First-principles data

polar orthorhombic (space group No. 29) HfO2 co-substituted with Gd (3.12% of cation sites) and Sc (3.12% of cation sites) plus compensating O-site vacancies (1.56% of O sites), σ = 0, Hf30GdScO63 SQS (one configuration), monodomain, direction 1 = longest axis, direction 3 = +P defined from the fluorite structure by HSE06 hybrid DFT (remark: not checked against measurements) => elastic constant C11 362 GPa, elastic constant C22 404 GPa, elastic constant C33 404 GPa, elastic constant C23 132 GPa, elastic constant C13 107 GPa, elastic constant C12 141 GPa
loss of one Cl atom from adsorbed Al(CH3)ClF to the Al/Rh-terminated RhAl(110) surface, leaving Al(CH3)F* and Cl* by harmonic transition-state theory on r2SCAN+rVV10//rev-vdW-DF2 (remark: the same calculation in rev-vdW-DF2 missed its lab check on barriers) => log10 of the forward rate constant in s⁻¹ (200 °C) 10.9, log10 of the forward rate constant in s⁻¹ (300 °C) 11.2, log10 of the forward rate constant in s⁻¹ (400 °C) 11.4, log10 of the backward rate constant in s⁻¹ (300 °C, per site at unit coverages) 10.1, log10 of the reaction probability per collision from the gas (300 °C) 0.0
the gas-phase dissociative ionization e⁻ + TaI5 → TaI4⁺ + I + 2 e⁻ by PBE0-D3(BJ)//ωB97X-D3(BJ) (remark: not checked against measurements) => thermochemical threshold energy at 0 K 8.66 eV
m-Hf0.5Zr0.5O2 (001) slab in vacuum (P21/c, 6 cation layers), Hf planes alternating with Zr planes, NH3 coverage: 2 per 27 Å² cell on each face by r2SCAN+rVV10 (remark: not checked against measurements; sensitive to the arrangement of H) => magnitude of the difference between its faces' vacuum levels 0.18 eV, change in ionisation energy from the bare film (from the bulk band edge, mean of both faces) -3.08 eV
RuAl (CsCl prototype), Σ5 (310)[001] symmetric tilt GB, Si on Al site, one solute per 0.84 nm² of boundary area by DFT (PBEsol) (remark: not checked against measurements) => Rice-Wang change in the work of separation per solute atom (negative if embrittling) (solute at its most stable site on either fracture surface) 0.19 eV
amorphous InGaZnO4, Zn atom (bonded to 5 O; 2.86 Å from the defect) at interstitial H (charge -1; as a hydroxyl; nearest metals Ga at 2.4 Å, Ga at 2.6 Å, Zn at 2.9 Å, In at 2.9 Å and Zn at 3.0 Å) by r2SCAN meta-GGA (remark: not checked against measurements; a learned potential made the glass; it may ionize in a larger cell; metals trap two of the electrons, and in HSE06 such forms are almost never as stable as charge +1; includes a lasting rearrangement of the glass; without the cell's charged background, about 0.2 eV higher per unit of positive charge; with the core hole its sign may differ) => initial-state Zn 1s binding-energy shift (relative to its element's mean in the defect-free film) -0.07 eV, initial-state Zn 1s binding-energy shift (relative to the same atom without the defect) 0.09 eV
hydroxyl-covered hexagonal La2O3(0001) (OH coverage 10.0 nm⁻²), reaction OH* + BuSH → SBu* + H2O (BuSH = butanethiol), 10 Pa gas pressure, 1.20 nm² cell by transition-state theory on rev-vdW-DF2//r2SCAN+rVV10 (remark: not checked against measurements; an upper limit; the slab has a lower form; the surface has many forms, and lower ones may exist) => Arrhenius activation energy of desorption of the gaseous product (250 °C) 0.68 eV, log10 of the rate constant of desorption of the gaseous product in s⁻¹ (250 °C) 9.8
otherwise H-covered Si(111), band of the Si-H stretch of SiH bonded to three Si (3 modes per cell) at the reacting site after the step SiH2Cl2(g) → SiHCl2* + H* (at two neighbouring top atoms (bare Si and bare Si)), 1.2 nm² cell by r2SCAN+rVV10 (remark: the product may have lower forms) => mean length of the stretching bonds 1.491 Å, Cartesian force constant between the bond's two atoms (along the bond) 16.2 eV/Å²
Si vacancy with added 3 H near the interface of SiO2 on the polar faces of 4H-SiC, d = 3.2 Å into 4H-SiC, interface 1: SiO2/Si-face 4H-SiC(0001) by TASK (remark: one site in one model; shallow levels aren't counted) => stable charge with the Fermi level at the VBM of 4H-SiC 0.00 e, stable charge with the Fermi level at the CBM of 4H-SiC -1 e
amorphous Si2N2O slab bearing NH2 (1.7 nm⁻²), OH (3.4 nm⁻²) and NH (3.4 nm⁻²), reaction SiCl4 → SiCl3* + Cl*, simulation cell cross-section 1.18 nm² by ωB97M-V//r2SCAN+rVV10 (remark: not checked against measurements; its edge-sharing tetrahedra may be unusually reactive; one patch of a glass that a learned potential made; the slab has a lower form) => reaction energy (from the separated reactants to the adsorbed products) -1.39 eV
unsupported 8-cation-layer ZrO2 (112) slab cleaved from the tetragonal P42/nmc phase, indexed with a = 3.6 Å, b = 3.6 Å, c = 5.2 Å, 3 × (O → NH) per 37 Å² on each surface by LDA on r2SCAN+rVV10 geometries (remark: not checked against measurements; sensitive to the arrangement of H) => magnitude of the difference between its faces' vacuum levels 0.00 eV
dissociative electron capture by TeF yielding Te⁻ + F in the gas phase by PBE0-D3(BJ)//ωB97X-D3(BJ) (remark: not checked against measurements) => thermochemical threshold energy at 0 K 1.52 eV
InP (space group F-43m) doped with 6.1×10²⁰ cm⁻³ Be occupying 3.12% of the In sublattice, periodically repeated neutral impurity, at the pure host's r2SCAN+rVV10 lattice constants, SOC not included by HSE06 on r2SCAN geometries (remark: not checked against measurements) => shift of the valence band edge on doping (aligned at the host's cores) 0.058 eV, spectral weight kept by the valence band edge 98 %, share of the valence band edge on Be 0.3 %, shift of the conduction band edge on doping (aligned at the host's cores) 0.047 eV, spectral weight kept by the conduction band edge 100 %, share of the conduction band edge on Be 0.7 %
gas-phase oxidative addition Rh(MeCp) + SiH2Cl2 → Rh(SiH2Cl)(MeCp)Cl by PBE0-D3(BJ)//ωB97X-D3(BJ) (remark: the same calculation in ωB97M-V missed its lab check on transition metals' reaction enthalpies) => reaction enthalpy at 298 K -183.2 kJ/mol
Pt(111)/w-Al0.67Sc0.33N(0001)/Pt(111) capacitor in short circuit, 8 cation planes thick, ordered alloy with zigzag chains of the rarer cation, fcc Pt strained to fit the film, abrupt single-domain model, with 1/3 H added for each outermost cation at its top interface, at the bottom electrode by PBEsol with a finer k-mesh on r2SCAN+rVV10 geometries (remark: the same calculation in r2SCAN+rVV10 missed its lab check; includes any change in the interface's bonding) => change in the electron barrier on polarization switching (pointing away from the electrode minus toward it) -0.29 eV
amorphous In-Zn mixed oxide with a molar In-to-Zn ratio of 5:1, O atom (bonded to 4 In at 2.18 to 2.50 Å), defect-free, melt-quenched sample 2 by LAK on r2SCAN geometries (remark: such values missed their lab check; a learned potential made the glass) => quadrupole coupling C_Q of ¹⁷O 4.13 MHz
wurtzite Al0.75Sc0.25N with Zn on 2.08% of the cation sites and Hf on 2.08% of the cation sites, stress-free, one quasi-random Al34Sc12HfZnN48 cell, single domain by r2SCAN meta-GGA (remark: not checked against measurements) => elastic constant C11 323 GPa, elastic constant C12 144 GPa, elastic constant C13 127 GPa, elastic constant C33 248 GPa, elastic constant C44 102 GPa
bare (110)-oriented tungsten surface, ordered monolayer of the sulfonic acid C6H6O3S (R-SO3H → RSO3* + ½ H2, R = phenyl), 3.54 molecules per square nanometre, with 1 in the computational cell by BEEF-vdW on rev-vdW-DF2 geometries (remark: not checked against measurements) => reaction energy per molecule (from the uncoated surface and the gas, negative if favourable) -2.26 eV, work function of the uncoated surface 5.06 eV
gaseous TiI2, name: titanium diiodide by CCSD(T)//ωB97X-D3(BJ) (remark: not checked against measurements; a ground state's spin is unsure) => adiabatic electron affinity 1.53 eV
single Co atom adsorbed on a two-monolayer pseudomorphic Co film on Cu(111) by transition-state theory on r2SCAN+rVV10 with PBEsol's prefactor (remark: not checked against measurements; the added element's arrangement is assumed; only a scale, as the barrier is under 3 kT) => rate per path of hopping in the easiest direction (25 °C) 1.9e+11 s⁻¹, rate per path of hopping in the easiest direction (100 °C) 3.3e+11 s⁻¹, rate per path of hopping in the easiest direction (250 °C) 6.1e+11 s⁻¹, rate per path of hopping in the easiest direction (400 °C) 8.7e+11 s⁻¹
isolated neutral Sb–Te diatomic system, ΔE = E_pair − ΣE_atom, lowest electronic state identified by scalar-relativistic LDA (remark: not checked against measurements) => interaction energy (1.4 Å apart) 55.67 eV, interaction energy (1.5 Å apart) 36.72 eV, interaction energy (1.6 Å apart) 23.64 eV, interaction energy (1.8 Å apart) 8.119 eV, interaction energy (2 Å apart) 0.661 eV, interaction energy (2.2 Å apart) -2.641 eV
gas-phase dissociation AlCl2(OEt) → AlCl2 + OEt by CCSD(T)//ωB97X-D3(BJ) (remark: not checked against measurements; a structure keeps a stray imaginary mode) => bond dissociation energy at 0 K 4.93 eV
gas-phase reaction ZnH(NiPr2) → ZnH + NiPr2 by a collision-limit estimate on ωB97M-V//PBE0-D3(BJ) (remark: not checked against measurements; unsure, as CCSD(T) disagrees) => log10 of an upper bound on the high-pressure rate constant in s⁻¹ (200 °C) -15.0, log10 of an upper bound on the high-pressure rate constant in s⁻¹ (300 °C) -9.2, log10 of an upper bound on the high-pressure rate constant in s⁻¹ (400 °C) -5.2
gas-phase dissociative ionization e⁻ + Ta(NEtMe)2 → Ta(NEtMe)⁺ (rearranged) + NEtMe + 2 e⁻ by B2GP-PLYP-D3(BJ)//ωB97X-D3(BJ) (remark: not checked against measurements; a ground state's spin is unsure) => thermochemical threshold energy at 0 K 10.52 eV